| formula | symmetry | theory | remark | λa at 295 K, electron mean free path from (ρλ)_a/ρph,a [nm] | λb at 295 K, electron mean free path from (ρλ)_b/ρph,b [nm] | EMFP at 295 K, ∥ c (ρλ product / phonon-limited resistivity) [nm] | electron mean free path along [100], weighted by contribution to the current, at 295 K [nm] | electron mean free path along [010], weighted by contribution to the current, at 295 K [nm] | current-weighted electron MFP along c at 295 K [nm] |
|---|---|---|---|---|---|---|---|---|---|
| Ta3B4 | Immm | RPBE + Boltzmann transport | the same calculation in r2SCAN missed its lab check | 10.8 | 10.1 | 10.6 | 11.4 | 10.9 | 11.2 |